DFT results

[r²SCAN] VTl3Se4 (I-43m): lowest optical phonon at the zone centre (negative if imaginary) = 31.13 cm⁻¹
[GGA-PBEsol] In3LiAs2Te2 (P-4m2): lowest optical phonon at the zone centre (negative if imaginary) = 33.87 cm⁻¹
[WC] MgNaKTe2 (I-4m2): lowest optical phonon at the zone centre (negative if imaginary) = 54.58 cm⁻¹
[HSE] Rh2LaB2O (I4/mmm), +3% [110]/[001] shear strain: lowest optical phonon at the zone centre (negative if imaginary) = 115.0 cm⁻¹